First-principles data

[HSE06-D3(BJ)//r²SCAN+rVV10] α-cristobalite SiO2(101) with 4.9 OCH3 per nm², etch step (*O)3Si(OCH3) + HF(g) + HF(g) → (*O)3SiF + CH3OH(g) + HF(g) (HF replacing OCH3, with a second HF as the proton's relay), 1.63 nm² cell (remark: not checked against measurements): combined adsorption energy E_ads of both molecules in the pre-reaction complex (negative if favourable) = -0.94 eV, reaction energy ΔE_r (free reactants → free products) = -0.25 eV, energy change on forming the adsorbed products from the separated reactants = -1.32 eV, energy to remove the two co-adsorbed product molecules to the gas phase = 1.06 eV
[r²SCAN on HSE06 geometries] wurtzite zinc oxide (P6_3mc), Zn-site Re, charge +3, spin 1, about C3v symmetry, nucleus: O with 1 Re at 2.00 Å and 3 Zn at 2.09 Å, 2.0 Å from the atom with the most spin (remark: in a test radical the isotropic part was over 25% off the all-electron value): ¹⁷O isotropic hyperfine coupling constant = -10.1 MHz, ¹⁷O dipolar hyperfine coupling T (A∥ = a_iso + 2T) = 4.86 MHz
[r²SCAN+rVV10] monolayer of AlInS3 adopting the α-In2Se3 structure, layer sequence S–In–S–Al–S from top to bottom, reaction coordinate s = path length over all atoms, coherent switching at fixed lattice starting with the fourfold metal below and sixfold above, polar form: fourfold metal below (remark: not checked against measurements): middle anion height relative to the mean metal height, up positive, at s = 0.34 Å = 0.23 Å, middle anion height relative to the mean metal height, up positive, at s = 0.68 Å = 0.20 Å, middle anion height relative to the mean metal height, up positive, at s = 1.13 Å = 0.15 Å, middle anion height relative to the mean metal height, up positive, at s = 1.48 Å = 0.09 Å, middle anion height relative to the mean metal height, up positive, at s = 1.85 Å = 0.01 Å, middle anion height relative to the mean metal height, up positive, at s = 2.25 Å = -0.08 Å
[r²SCAN+rVV10] In3AlAs4 (P-43m), Rh on Al's site, an ordered alloy: d_NN(Rh–As) at q = +2 = 2.37 Å, rhodium displacement from the lattice site in the +2 charge state = 0.01 Å, d_NN(Rh–As) at q = +1 = 2.38 Å, rhodium displacement from the lattice site in the +1 charge state = 0.09 Å
[LAK on r²SCAN geometries] amorphous oxide with a metal composition of In:Ga:Zn = 1:3:6, In atom (with a share of the trapped electrons; neighbours O at 2.11, 2.19 and 2.19 Å; nearest metal Zn at 2.60 Å; 2.87 Å from the defect) at interstitial H (charge -1; as a hydroxyl; nearest metals Ga at 2.5 Å, Zn at 2.7 Å, Ga at 2.8 Å, Zn at 2.9 Å and In at 2.9 Å) (remark: such values missed their lab check, which had only other elements; a learned potential made the glass; metals trap two of the electrons, and in HSE06 such forms are almost never as stable as charge +1; includes a lasting rearrangement of the glass): ¹¹⁵In NQCC (C_Q) = -387 MHz, electric field gradient asymmetry parameter = 0.27
[RPBE on rescaled r²SCAN geometries] Mo3Al (Pm-3n), unsupported 0.61-nm-thick nanosheet with (110) faces, made, [1-10] transport at 300 K, 7 atomic layers, two Mo-terminated surfaces with an as-cut outer Mo–Al interlayer distance of 0.87 Å (remark: not checked against measurements; functionals differ widely on its moments): width-normalised Sharvin conductance G_Sh/W = 4.34 G₀/nm, Sharvin conductance per unit area = 0.545 ×10¹⁵ S/m², ballistic conductance per unit area normalised by its bulk value = 1.11, (σ/τ)/(σ/τ)_bulk at equal constant τ = 0.433, percentage of ballistic conductance carried by majority-spin electrons = 49 %
[DFT (PBEsol)] nonpolar orthorhombic Pbcn polymorph of Hf0.75Zr0.25O2 at an Al cation fraction of 6.25% and a compensating O-vacancy site fraction of 1.56%, fully relaxed, single Hf23Zr7Al2O63 SQS (remark: not checked against measurements): calculated electronic band gap (counting any defect levels) = 3.94 eV
[r²SCAN+rVV10] TiN(001)/P4mm-KNbO3(001)/TiN(001) capacitor under short-circuit boundary conditions, 16 cation planes thick, ending in NbO2 below and KO above, rock-salt TiN strained to fit the film, started as one domain, polarized away from the top interface, at the interface that the polarization points toward (remark: not checked against measurements; the electrode is strained by up to 6.0%): N_contacts/A for Nb(film)–Ti(electrode) = 25.4 per nm², closest Nb(film)···Ti(electrode) contact = 2.86 Å, mean interfacial bond length between film Nb and electrode Ti = 2.86 Å
[ωB97M-V/SMD//B3LYP-D4 with 12 explicit outer waters] [Ta(C2O4)2(OH)2(H2O)]⁻(aq), pentagonal bipyramidal, singlet, ligand bound by 4 carboxyl O; ligand, in any protonation state: oxalate: Σq_IAO(outer H2O) = 0.00 e
[PBEsol ΔSCF on r²SCAN+rVV10 geometries] bare β-Si3N4(10-10), Cl atom (bonded to Hf, and to Si of the surface; one of 2 alike) of intact adsorbed HfCl4, coverage 0.76 per nm² (remark: its lab check passed, but had no case like this; partly dissociated, with a bond stretched by over 18%; at best metastable, as a reacted form is lower): Cl 2p3/2 core ionization energy (relative to the vacuum level of the surface with no adsorbate, calibrated using one experimental peak) = 206.18 eV
[r²SCAN ΔSCF on r²SCAN+rVV10 geometries] fluorinated monoclinic HfO2(001), with 7.6 bridging F per nm², B atom (in B2H6; bonded to 3 H, and to O of the surface) of reacted B2H6 (rearranged), coverage 0.95 per nm² (remark: its lab check passed, but had no case like this; one of several forms of this termination; the surface is metastable, as it has a lower form; other products may be lower): B 1s core ionization energy (relative to the vacuum level of the surface with no adsorbate, calibrated using one experimental peak) = 195.34 eV
[HSE06-D3//r²SCAN+rVV10] N2H4 adsorbed on bare hexagonal La2O3(0001), coverage 0.83 per nm², intact: adsorption energy, negative when adsorption is favourable = -0.91 eV
[PBEsol on r²SCAN geometries] V2AlC (vanadium aluminum carbide) (P6_3/mmc), vacancy-mediated Rh diffusion, on the Al sublattice, in a pair with one Al vacancy (remark: not checked against measurements; activation energies built on it missed their lab check): barrier to migration parallel to the (001) plane = 1.01 eV, highest saddle-point energy for solute jumps, relative to the most stable solute–vacancy pair = 1.01 eV
[DFT (r2SCAN)] zinc-blende gallium phosphide (F-43m), P-site N paired with Ga-site Si, charge -1, Cs symmetry, local vibrational mode: the highest of 8, shared by the defect's N and Si: Δω_harm (²⁸Si→³⁰Si at defect Si) = -6.3 cm-1, ν_harm(¹⁵N) − ν_harm(¹⁴N) for isotopic substitution of the defect N = -20.9 cm-1
[transition-state theory on r²SCAN+rVV10] gallium adatom on iridium (111) (remark: this method missed its lab check on barriers; only a scale, as the barrier is under 3 kT): adatom hop rate per path along the easy diffusion direction at 400 °C = 1.9e+11 s⁻¹
[HISS] V_O–Al complex (2 Al in place of 2 Hf adjacent to the vacancy) near the HfO2/InGaZnO4 interface (both amorphous), at a depth of 0.0 Å in amorphous HfO2 from interface 1 (remark: one site in one model; includes a wider rearrangement of the stack; a lower structure may be missing; a hybrid's energy for a metal is a doubtful reference; not checked against measurements): passivation reaction energy (negative if exothermic) exchanging atoms with fcc Al and hcp Hf (Fermi level at mid-gap of amorphous InGaZnO4) = 7.60 eV
[rev-vdW-DF2] the reaction MoCl4* → MoCl3* + Cl* on Mo(110) precovered with 10.7 CO per nm², 1.12 nm² cell (remark: this method missed its lab check on clean surfaces' barriers; the saddle has no imaginary mode on a rigid slab): TS energy vs. gas-phase reactant = -0.99 eV
[DFT (PBEsol)] Ni at the (10-13)[1-210] symmetric tilt grain boundary in hcp Ru, solute coverage 1.5 atoms/nm² (remark: the same calculation in r2SCAN missed its lab check): lowest segregation energy E_seg,min with respect to the most stable solute site in bulk Ru (negative if bound) = -0.45 eV
[r²SCAN ΔSCF] amorphous gallium-zinc oxide (5:1 Ga:Zn), O atom (of a hydroxyl; neighbours Ga at 1.93 Å (which has 5 O), Ga at 2.11 Å (4 O); H at 0.968 Å; 0.97 Å from the defect) at interstitial H (charge -1; as a hydroxyl; nearest metals Ga at 2.4 Å, Ga at 2.6 Å, Zn at 2.7 Å, Ga at 3.0 Å and Ga at 3.2 Å) (remark: a learned potential made the glass; metals trap two of the electrons; includes a lasting rearrangement of the glass; without the cell's charged background, about 0.2 eV higher per unit of positive charge): ΔBE(O 1s) relative to the O mean in the defect-free film = 0.61 eV
[PBEsol on r²SCAN+rVV10 geometries] isolated slab with 6 metal-atom layers built from bulk ferroelectric Pca21 Hf0.5Zr0.5O2 in the (001) orientation, slab with 1 H2O taken up per side in a 26 Å² cell, c as the polar axis, Hf planes alternating with Zr planes, positive/negative faces defined as cut (remark: not checked against measurements; the film left that phase as it relaxed, and what it became depends on the search; sensitive to the arrangement of H): electron potential energy in vacuum outside the positive polar surface minus that outside the negative one = -0.40 eV
[PBE0-D4//rev-vdW-DF2] solid Fe(C5H4tBu)(P5), molecular crystal, space group Pnma, Z = 12 (remark: the same calculation in rev-vdW-DF2 missed its lab check on differences between like compounds): sublimation energy excluding zero-point and thermal contributions = 111.6 kJ mol⁻¹, ΔH_sub(298 K) estimated as ΔE_static − 2RT = 106.7 kJ mol⁻¹, D4 dispersion correction to the static sublimation energy = 120.4 kJ mol⁻¹
[RPBE on r²SCAN+rVV10 geometries] Zr single atom on a free-standing 1H-MoTe2 monolayer with a single O-for-Te substitution in the top Te layer (remark: not checked against measurements; a trap on the path costs more to leave; from below, a trap on the path costs more to leave; assumes that the spin changes freely): through-sheet diffusion barrier from above, starting at the landing site = 1.89 eV, through-layer migration barrier for an atom landing on the lower face, relative to its landing site = 0.21 eV
[RPBE//rev-vdW-DF2] hydrogen transfer to the surface (Si3H8* → SiH3SiHSiH3* + H*) on Si-terminated C54-TiSi2(111) with an initial F adatom density of 15.4 nm⁻², surface cell area 1.36 nm² (remark: the layer has a lower arrangement that the search missed; the surface itself rearranges; counts from the reactant's rearranged layer; the top may be too high, as its layer is in a higher form than the reactant's; may include a further rebuilding of the surface; it binds differently on the clean surface; the clean surface's value is doubtful): E_TS(covered) − E_TS(clean), both relative to the gas phase = 2.80 eV
[harmonic transition-state theory on RPBE//rev-vdW-DF2] SiH3Cl* → SiH2Cl* + H* on Br-precovered, Si-terminated tetragonal MoSi2(112) (6.5 Br/nm²), surface cell area 1.24 nm² (remark: the layer has a lower arrangement that the search missed; the barrier may be too high, as the path starts above the reactants' lowest state; the surface itself rearranges; the layer rearranges into a higher form than its reference, and a lower one may exist): base-10 logarithm of the reaction probability per incident gas molecule at 300 °C, if not blocked by the layer = -21.5